First-principles data

compound & space group & system & theory & remark & result \\
\hline
MoCrN2 & P-3m1 & +2.4% biaxial strain in (0001), no Poisson relaxation & DFT-r2SCAN & doubtful & density of states within about 0.2 eV of the Fermi energy 0.718 states/eV per atom; mean carrier speed at the Fermi energy 4.060 10⁵ m/s \\
CoIrSi4 & R-3m & - & RPBE & - & density of states within about 0.2 eV of the Fermi energy 0.344 states/eV per atom \\
ordered Si0.5Ge0.2Sn0.3 & R3m & 3 GPa & DFT (LDA) & doubtful & density of states within about 0.2 eV of the Fermi energy 0.111 states/eV per atom \\
Nb2Ta2CN3 & P3m1 & - & optB88-vdW & - & density of states within about 0.2 eV of the Fermi energy 0.273 states/eV per atom \\
SnTi2 & P63/mmc & 2.5 GPa & SCAN & doubtful & density of states within about 0.2 eV of the Fermi energy 0.422 states/eV per atom \\
PtTiSe4 & P-3m1 & - & GFN1-xTB (tight binding) & doubtful: it relaxed to a cell whose proportions differ from the given one's by over 8% & density of states within about 0.2 eV of the Fermi energy 0.836 states/eV per atom; C11 69.06 GPa; C12 81.44 GPa; C13 49.95 GPa; C33 118.0 GPa; C44 -101.0 GPa \\
TaNbN2 & Imm2 & +2% uniaxial strain along [001] & AM05 & doubtful & density of states within about 0.2 eV of the Fermi energy 0.072 states/eV per atom \\
Pd2CaGe2 & I4/mmm & - & DFT-PBEsol & - & density of states within about 0.2 eV of the Fermi energy 0.514 states/eV per atom; Drude plasma energy ħω_p averaged over directions 5.375 eV; unscreened plasma energy in the basal plane 5.213 eV; ωp ∥ c 5.685 eV; orientation-averaged ρλ product 10.99 10⁻¹⁶ Ω m²; resistivity–mean free path product in the basal plane 10.70 10⁻¹⁶ Ω m² \\
Pb4Au & Ccce & - & DFT-PBE & - & density of states within about 0.2 eV of the Fermi energy 0.472 states/eV per atom \\
Al4Cu3Ni & P4/mmm & +0.75% (110) biaxial strain & vdW-DF-C09 & - & density of states within about 0.2 eV of the Fermi energy 0.239 states/eV per atom \\
AlTa & P4/mmm & - & DFT-r2SCAN & doubtful & density of states within about 0.2 eV of the Fermi energy 0.372 states/eV per atom \\
Al2Ti & Cmmm & - & DFT-PBE & - & density of states within about 0.2 eV of the Fermi energy 0.429 states/eV per atom \\